Simulation summary

When InGaAs2 [I-42d] is calculated with r2SCAN+rVV10, the net magnetic moment μ is 0.0 μB per atom.